r²SCAN shifted to the HSE06 gap predicts that tetragonal HoY₄N₅ (I4/mmm, tetragonal) has a n_∞ of 2.92, a high-frequency dielectric constant of 8.50, a real part of the complex refractive index at 589 nm of 3.01, a birefringence in the long-wavelength limit of 0.001, a birefringence Δn at 589 nm of 0.002 and a threshold energy for direct absorption of 1 per micrometer of 1.44 eV.